Computed values

When ordered PtGe0.5Si0.5 (001) [P2_1, No. 4] (5.4 Å thick film) is calculated with r2SCAN+D3(BJ)-ATM+SOC, the work function is 4.8 eV.
When Al substituting for Ge in hexagonal-diamond Ge [P63/mmc] (1 in 36) is calculated with DFT (PBEsol), the substitution energy is 0.3 eV.
We ran vdW-DF-C09 on S-site Cl (next to 3 Ta) in TaWS4 (tantalum tungsten sulfide) [P-6m2, No. 187] (doped with 6.25% chlorine) and found that its density of states within about 0.4 eV of the Fermi level is 0.248 states/eV per atom.
When TiNbGeSi3 (100) [C2, No. 5] (8.4 Å thick film) is calculated with DFT (PBEsol), the density of states within about 0.2 eV of the Fermi level is 0.593 states/eV per atom.